Computed values

Q: What does MS-B86bl give for orthorhombic Ag₃SF₂ (010) in Immm (9.8 Å thick)?
A: The electronic DOS in a window of about ±0.2 eV centered on the Fermi energy is 0.273 states/eV per atom.

Task: estimate the r2SCAN result for orthorhombic CoNi₂ (001) in Immm (7.3 Å thick).
Answer: electronic DOS in a window of about ±0.2 eV centered on the Fermi energy 0.822 states/eV per atom, spin polarization around the Fermi energy -66.32 % and max. atomic spin moment m_s 1.923 μ_B

Q: What does HSE06 give for hexagonal Sc₂ZrO (101̄0) in P6₃/mmc (13.6 Å thick)?
A: The electronic DOS in a window of about ±0.2 eV centered on the Fermi energy is 0.705 states/eV per atom.

Task: estimate the LDA result for rhombohedral Y₂Hf₂Ir₃ in R3̄m.
Answer: electronic DOS in a window of about ±0.2 eV centered on the Fermi energy 0.410 states/eV per atom

Q: What does r2SCAN+rVV10 give for tetragonal LaY₅Al₄ (101) in P4/mmm (10.5 Å thick) (remark: doubtful)?
A: The electronic DOS in a window of about ±0.2 eV centered on the Fermi energy is 0.832 states/eV per atom.

Task: estimate the PBEsol result for the (001) surface of CaMn4Ge6 in I-42m (8.7 Å film).
Answer: electronic DOS in a window of about ±0.2 eV centered on the Fermi energy 0.519 states/eV per atom, spin polarization around the Fermi energy -47.86 % and max. atomic spin moment m_s 2.174 μ_B

Task: estimate the rVV10 result for a sheet of Ni3GaTe2 in P63/mmc (1 layer).
Answer: electronic DOS in a window of about ±0.2 eV centered on the Fermi energy 0.674 states/eV per atom

Task: estimate the LDA+SOC result for the (110) surface of ScZrP2 in P4/mmm (10.5 Å film).
Answer: electronic DOS in a window of about ±0.2 eV centered on the Fermi energy 0.295 states/eV per atom

Q: What does r2SCAN give for the (010) surface of Ti2TaAl3 in Cmmm (17.8 Å film)?
A: The electronic DOS in a window of about ±0.2 eV centered on the Fermi energy is 0.647 states/eV per atom.

Task: estimate the HSE06 result for cubic FeCo₂Ga (110) in Fm3̄m (6.0 Å thick).
Answer: electronic DOS in a window of about ±0.2 eV centered on the Fermi energy 0.245 states/eV per atom, spin polarization around the Fermi energy -1.72 % and max. atomic spin moment m_s 3.301 μ_B

Task: estimate the r2SCAN+SOC result for orthorhombic Ba₂SrAg (100) in Pnma (12.7 Å thick).
Answer: electronic DOS in a window of about ±0.2 eV centered on the Fermi energy 1.274 states/eV per atom

Task: estimate the vdW-DF2 result for the (100) surface of FeRh2Pt in I-4m2 (3.8 Å film).
Answer: electronic DOS in a window of about ±0.2 eV centered on the Fermi energy 1.679 states/eV per atom, spin polarization around the Fermi energy -5.75 % and max. atomic spin moment m_s 2.959 μ_B

Task: estimate the HSE12s result for trigonal MnCu₃Al₆ (112̄0) in P3m1 (4.1 Å thick) (remark: doubtful).
Answer: electronic DOS in a window of about ±0.2 eV centered on the Fermi energy 0.279 states/eV per atom

Q: What does PBEsol give for tetragonal YScSi in I4/mmm?
A: The electronic DOS in a window of about ±0.2 eV centered on the Fermi energy is 1.300 states/eV per atom, the Hill shear modulus is 49.93 GPa, the aggregate Young's modulus Y (VRH) is 123.2 GPa, the elastic tensor component C11 is 120.8 GPa, the elastic tensor component C12 is 55.86 GPa and the elastic tensor component C13 is 39.37 GPa.

Task: estimate the PBEsol result for rhombohedral RhPt₂Zn (112̄0) in R3̄m (9.6 Å thick).
Answer: electronic DOS in a window of about ±0.2 eV centered on the Fermi energy 1.311 states/eV per atom and max. atomic spin moment m_s 0.000 μ_B

Q: What does r2SCAN+SOC give for tetragonal BaPdGe₃ (100) in I4mm (6.8 Å thick)?
A: The electronic DOS in a window of about ±0.2 eV centered on the Fermi energy is 0.455 states/eV per atom.

Q: What does HSE06 give for the (100) surface of MoCoNi2Si5 in Imm2 (7.6 Å film)?
A: The electronic DOS in a window of about ±0.2 eV centered on the Fermi energy is 0.271 states/eV per atom.

Task: estimate the optPBE-vdW result for tetragonal ZrW₂MoN₂ in P4mm.
Answer: electronic DOS in a window of about ±0.2 eV centered on the Fermi energy 0.674 states/eV per atom

Q: What does PBEsol give for a slab model of the (001) surface of La₂Ni₃Si₂ (slab thickness of about 12 Å, indexed in the ordered cell, Ni atoms nearest the surface replaced with Cu)?
A: The electronic DOS in a window of about ±0.2 eV centered on the Fermi energy is 0.781 states/eV per atom.

Q: What does PBEsol give for tetragonal LaIrSn₃ (100) in I4mm (9.5 Å thick) (remark: doubtful)?
A: The electronic DOS in a window of about ±0.2 eV centered on the Fermi energy is 0.465 states/eV per atom.

Q: What does WC give for the (11-20) surface of La2PdAgGe2 in P-6m2 (8.8 Å film)?
A: The electronic DOS in a window of about ±0.2 eV centered on the Fermi energy is 0.827 states/eV per atom.

Q: What does r2SCAN+SOC give for the (010) surface of TiMo3 in Cmmm (11.2 Å film)?
A: The electronic DOS in a window of about ±0.2 eV centered on the Fermi energy is 0.995 states/eV per atom.

Q: What does PBEsol give for tetragonal Zr₃Fe₂Rh (110) in P4/mmm (9.0 Å thick)?
A: The electronic DOS in a window of about ±0.2 eV centered on the Fermi energy is 0.765 states/eV per atom and the max. atomic spin moment m_s is 0.000 μ_B.

Task: estimate the HSE06 result for hexagonal YCuP (112̄0) in P6̄m2 (9.7 Å thick).
Answer: electronic DOS in a window of about ±0.2 eV centered on the Fermi energy 0.487 states/eV per atom

Task: estimate the GAM result for the (001) surface of V2Au in C2/m (11.8 Å film).
Answer: electronic DOS in a window of about ±0.2 eV centered on the Fermi energy 1.132 states/eV per atom

Task: estimate the HSE06 result for rhombohedral SnSb₃ (0001) in R3̄m (11.0 Å thick) (remark: doubtful).
Answer: electronic DOS in a window of about ±0.2 eV centered on the Fermi energy 0.292 states/eV per atom

Q: What does HSE06 give for tetragonal Nb₈Au (101) in I4/mmm (12.7 Å thick)?
A: The electronic DOS in a window of about ±0.2 eV centered on the Fermi energy is 0.730 states/eV per atom.

Q: What does PBEsol give for SrAu6Ge in R-3m?
A: The electronic DOS in a window of about ±0.2 eV centered on the Fermi energy is 0.329 states/eV per atom.

Task: estimate the r2SCAN+SOC result for the (110) surface of TiV2Ru in F-43m (10.6 Å film).
Answer: electronic DOS in a window of about ±0.2 eV centered on the Fermi energy 1.140 states/eV per atom

Task: estimate the PBEsol result for a slab model of the (100) surface of HfZrMo (around 8 angstroms thick, outermost zirconium swapped out for titanium).
Answer: electronic DOS in a window of about ±0.2 eV centered on the Fermi energy 1.407 states/eV per atom

Q: What does WC give for the (001) surface of MoCo2 in Cmcm (6.1 Å film)?
A: The electronic DOS in a window of about ±0.2 eV centered on the Fermi energy is 1.323 states/eV per atom, the spin polarization around the Fermi energy is -17.16 % and the max. atomic spin moment m_s is 0.903 μ_B.

Q: What does r2SCAN-L give for monoclinic Ta₂RuSi₂ (001) in C2/m (7.9 Å thick)?
A: The electronic DOS in a window of about ±0.2 eV centered on the Fermi energy is 0.872 states/eV per atom.